Calculated properties

## bilayer of boron phosphide on MoSSe (Se-Mo-S from the bottom) in AbA Cb stacking, sites lettered from the bottom, anions in capitals, strained to a common lattice
optB86b-vdW results
remark: not checked against measurements; sensitive to the choice of valence shells
energy relative to AbA Ba stacking: -28.48 meV per unit cell
interlayer spacing between the facing atomic planes: 3.250 Å